First-principles data

otherwise hydrogen-covered (11-20) face of 4H-SiC, reaction CH3Cl(g) → CH3* + Cl* (dissociative adsorption; CH3 goes to the C atom and Cl to the Si atom) at two bonded surface atoms (bare Si and bare C), cell area 1.07 nm²; r2SCAN+rVV10 (remark: not checked against measurements); energy of adsorption of the unreacted species (exothermic taken as negative): -0.71 eV; E(product) − E(separated reactants): -3.61 eV
CMo₂ [No. 60], B at a vacancy trap on the Mo sublattice, B coordinated by 1 C and 4 Mo, vacancy formation energy included, B from B₂H₆ releasing H₂, removed Mo referenced to elemental Mo; PBEsol on rescaled r2SCAN geometries (remark: not checked against measurements); energy of solution ΔE_sol (ZPE not included): 2.69 eV; ZPE-corrected solution energy (ZPE from r2SCAN): 2.35 eV
gaseous Mo(MeCp)(CO), name: carbonyl(methylcyclopentadienyl)molybdenum; G0W0@ωB97X-D3(BJ)//ωB97X-D3(BJ) (remark: not checked against measurements; a ground state's spin is unsure); binding energy of occupied level 19 counted down from the HOMO, degenerate levels counted once: 22.6 eV; binding energy of occupied level 20 counted down from the HOMO, degenerate levels counted once: 23.8 eV; binding energy of occupied level 21 counted down from the HOMO, degenerate levels counted once: 26.9 eV; binding energy of occupied level 22 counted down from the HOMO, degenerate levels counted once: 32.2 eV
tetragonal O₃SrTi [No. 140], substitutional technetium on the titanium site, charge +1, spin 1, about C1 symmetry, nucleus: Tc with 6 O at 1.89 to 2.01 Å, part of the defect and with the most spin; PBEsol on HSE06 geometries (remark: not checked against measurements; some of the distortion may be the host's own); ⁹⁹Tc nuclear quadrupole coupling constant (NQCC), eQV_zz/h: 16.9 MHz
amorphous indium gallium zinc oxide with an atomic ratio of In:Ga:Zn = 1:4:1, In atom (bonded to 5 O; 3.37 Å from the defect) at interstitial H (charge -1; as H on metal; nearest metals In at 1.9 Å, Ga at 1.9 Å, Zn at 2.6 Å, Ga at 2.8 Å and Zn at 3.1 Å); LAK on r2SCAN geometries (remark: such values missed their lab check, which had only other elements; a learned potential made the glass; usually not the lowest form at this charge; includes a lasting rearrangement of the glass); nuclear quadrupole interaction constant C_Q(¹¹⁵In): -156 MHz
2H-WS₂:Sb (P63/mmc, [Sb] = 7.7×10²⁰ cm⁻³, 2.08% of S sites), layered bulk crystal, periodically repeated neutral dopants, lattice parameters fixed at the undoped r2SCAN+rVV10 values; r2SCAN+rVV10 (remark: not checked against measurements); mean normal strain (ε_xx + ε_yy + ε_zz)/3 on freeing the cell: 0.240 %; (c − c₀)/c₀ expected on cell optimisation: 0.149 %; strain ⊥ c expected on cell optimisation: 0.285 %; ratio of linear lattice strain to dopant concentration, ε/N: 3.13 Å^3; theoretical bandgap shift caused solely by the dopants' lattice strain: 0.004 eV
In-Zn-O in the amorphous phase (In:Zn at. ratio 1:5), Zn atom (bonded to 5 O; to 4 O without the defect; 2.73 Å from the defect) at interstitial H (charge +1; as a hydroxyl; nearest metals Zn at 2.4 Å, Zn at 2.5 Å, Zn at 2.5 Å, Zn at 2.6 Å and Zn at 2.6 Å); r2SCAN (remark: not checked against measurements; a learned potential made the glass; includes a lasting rearrangement of the glass; without the cell's charged background, about 0.2 eV higher per unit of positive charge; with the core hole its sign may differ); initial-state ΔBE(Zn 1s) vs. the Zn mean in the defect-free film: -0.27 eV; initial-state ΔBE(Zn 1s) vs. the same atom without the defect: -0.15 eV
bare RuAl(110), ordered monolayer of the phosphonic acid C6H7O3P (R-PO(OH)2 → RPO3H* + ½ H2, R = phenyl), 3.99 molecules per nm², 2 per cell; BEEF-vdW on rev-vdW-DF2 geometries (remark: this kind of calculation missed its lab check; r2SCAN+rVV10's magnetism here may be an artefact; such changes were mostly too negative); work function change upon coating: -1.58 eV
HfO₂/SiO₂/strained-Si₀.₇₅Ge₀.₂₅(001) stack (Si in-plane lattice parameter), Si atom (bonded to 1 H at 1.49 Å, 2 Si at 2.35 to 2.36 Å and 1 Ge at 2.40 Å; bonded to the added H; 1.5 Å into the Si0.75Ge0.25 from the Si0.75Ge0.25/SiO2 interface at the channel's upper face) at a Si vacancy with added H (charge 0; spin moment 1 μB; 2.7 Å into the Si0.75Ge0.25 from the Si0.75Ge0.25/SiO2 interface at the channel's upper face) in a stack; r2SCAN ΔSCF on HSE06 geometries (remark: atoms' shifts narrowly missed their lab check; one small model of the interface; the alloy is an ordered stand-in; the mean of any spin-split line; the frozen core made Si's shifts 12% too large in test molecules); ΔBE (Si 2p, same atom, with defect minus without): -0.05 eV
SiO₂/4H-SiC(11-20) structure after nitridation, C atom (bonded to 1 C at 1.67 Å and 3 Si at 1.93 to 1.94 Å; bonded to the added C; 5.1 Å into the 4H-SiC from the interface) at C on Si's site (charge 0; 3.7 Å into the 4H-SiC from the interface) in a stack; PBEsol ΔSCF on HSE06 geometries (remark: atoms' shifts narrowly missed their lab check; one small model of the interface); ΔBE (C 1s, same atom, with defect minus without): 0.62 eV; initial-state contribution to the C 1s core-level shift relative to the same atom without the defect: 0.73 eV; C 1s ΔBE, final-state part (with defect minus without, same atom): -0.11 eV
β-N₄Si₃ [No. 176], substitutional titanium on the silicon site paired with substitutional phosphorus on the silicon site, charge -2, spin 1/2, about C1 symmetry, nucleus: N with 1 P at 1.66 Å, 1 Si at 1.69 Å and 1 Ti at 1.94 Å, 1.94 Å from the atom with the most spin; r2SCAN on HSE06 geometries (remark: in a test radical the isotropic part was over 25% off the all-electron value); ¹⁴N isotropic hyperfine coupling constant: -2.99 MHz; nitrogen-14 anisotropic hyperfine parameter (A∥ − a)/2: -0.66 MHz
Cu [No. 225], periodically ordered alloy containing 1 As_Cu per 16 Cu lattice sites, charge-neutral Cu₁₅As supercell (Im-3m) under uniaxial tensile stress along [110]; r2SCAN; d(Cu–Cu) (most elongated Cu–Cu bond, tensile strain ε = 0%): 2.579 Å; d(Cu–Cu) (most elongated Cu–Cu bond, tensile strain ε = 1%): 2.607 Å; d(Cu–Cu) (most elongated Cu–Cu bond, tensile strain ε = 2.5%): 2.648 Å; d(Cu–Cu) (most elongated Cu–Cu bond, tensile strain ε = 5%): 2.717 Å; d(Cu–Cu) (most elongated Cu–Cu bond, tensile strain ε = 6.2%): 2.750 Å; d(Cu–Cu) (most elongated Cu–Cu bond, tensile strain ε = 7.5%): 2.783 Å